Formula & Symmetry & System & Method & Remark & Result & lab value \\
\hline
AlLa₆Mg₅ & Cmmm & - & r²SCAN & - & avg. Bader vol. (La) 31.3 Å3; avg. Bader vol. (Mg) 28.8 Å3; avg. Bader vol. (Al) 37.3 Å3 & - \\
MgNi2O4 & Cm & - & HSE06 & - & calculated band gap Eg 1.20 eV & - \\
C₁₄H₁₃CuN₅O₂ & P-1 & - & r²SCAN+rVV10 & - & E(VB) − E(VB−1) in the spin channel of the valence-band maximum 0.06 eV & - \\
TlNiAsBr6 & P312 & - & r²SCAN+U+rVV10 & - & basal-plane hole effective mass 2.0 mₑ; hole mass parallel to the c-axis 1.7 mₑ & - \\
Al₈Ir₂Rh & Immm & - & r²SCAN & - & total DOS at the Fermi energy calculated with SOC 0.21 per eV per atom; atomisation energy per atom including spin-orbit effects 4.94 eV atom⁻¹ & - \\
Si₄TaZr₅ & P4/m & - & r²SCAN & - & enthalpy of formation -0.90 eV atom⁻¹ & - \\
B₂Pt₈Si & C2/m & - & r²SCAN & - & avg. Bader vol. (Pt) 17.2 Å3; avg. Bader vol. (Si) 6.9 Å3; avg. Bader vol. (B) 6.0 Å3 & - \\
IrNi₅Rh₆ & Cmmm & - & r²SCAN & - & avg. Bader vol. (Ni) 10.4 Å3; avg. Bader vol. (Rh) 14.1 Å3; avg. Bader vol. (Ir) 15.3 Å3 & - \\
As₂PSeSr₆ & P2₁/c & - & r²SCAN+rVV10 & - & enthalpy of formation -1.39 eV atom⁻¹ & - \\
bismuth sulfate (Bi₂(SO₄)₃) & R-3c & - & r²SCAN & - & density ρ 3.96 g cm⁻³ & Bi2(SO4)3 (phase not stated): density = 5.08 g/cm³ \\
olivine-type Mg₂S₄Sn & - & - & r²SCAN & - & bulk modulus K 55 GPa & - \\
Au₂Bi₄Rh & C2/m & - & r²SCAN+rVV10 & - & principal EFG component Vzz at the Rh site -0.98 ×10²¹ V/m²; asymmetry parameter η of the Rh EFG tensor 0.92 & - \\
Cu₃Mn₃O₈ & P4₃2₁2 & - & r²SCAN+U & - & opposite-spin valence band edge below the VBM 0.39 eV; opposite-spin conduction band edge above the CBM 1.29 eV & - \\
BaMg₂ & Fd-3m & - & r²SCAN & - & bulk modulus K 23 GPa & - \\
Sc4Pd7Ge6 & Im-3m & - & r²SCAN & metallic, and in good metals electrons carry most of the heat & Pugh's ductility index (B/G) 2.47; vl 5.07 km s⁻¹; shear wave velocity 2.60 km s⁻¹; mean acoustic wave velocity 2.91 km s⁻¹; Debye temperature (ΘD) 340 K; minimum lattice thermal conductivity κ_min 0.88 W/(m·K) & - \\
C₁₄H₁₁BrN₂O₄ & P-1 & - & r²SCAN+rVV10 & - & N 2p orbital occupancy per atom 2.8; nitrogen 2p band centre (filled states only, valence band top at zero) -7.05 eV; Br 4p orbital occupancy per atom 5.0; bromine 4p band centre (filled states only, valence band top at zero) -2.47 eV & - \\
Nb₃Sn₂Ti₂ & C2/m & - & r²SCAN & - & imaginary dielectric function ε2 (interband only) at 3 eV 17; imaginary dielectric function ε2 (interband only) at 5 eV 11 & - \\
AgGeSr & Imm2 & - & r²SCAN & - & L* value 77; a* coordinate in CIELAB color space -2; colour coordinate b* -5; metric chroma C*ab 5 & - \\
Au₆Hf₂Pd & C2/m & - & r²SCAN & - & Au–Au nearest-neighbor distance 2.80 Å; first-neighbor distance r(Hf–Pd) 2.81 Å; first-neighbor distance r(Hf–Au) 2.84 Å; first-neighbor distance r(Pd–Au) 2.84 Å & - \\
CrRu₅V₄ & P4/mmm & Mössbauer hyperfine parameters of 99Ru & r²SCAN & - & mean isomer shift δ with respect to metallic ruthenium 0.05 mm/s & - \\
Tl2InSnBr5 & Cmc21 & - & r²SCAN+rVV10 & - & energy above hull (E_hull) 90 meV/atom; cohesive energy per atom 2.83 eV atom⁻¹; density ρ 5.44 g cm⁻³; DFT+SOC formation energy -0.756 eV atom⁻¹ & - \\
Au₆BaSi & R-3m & - & r²SCAN & - & imaginary dielectric function ε2 (interband only) at 3 eV 11; imaginary dielectric function ε2 (interband only) at 5 eV 5.3 & - \\
AlIr₄Si₃Y₂ & P-4m2 & - & r²SCAN & - & avg. Bader vol. (Y) 14.4 Å3; avg. Bader vol. (Ir) 25.1 Å3; avg. Bader vol. (Al) 5.8 Å3; avg. Bader vol. (Si) 11.0 Å3 & - \\
Ti5Sn3O & P63/mcm & - & r²SCAN & - & calculated E_gap with SO coupling 0.00 eV & - \\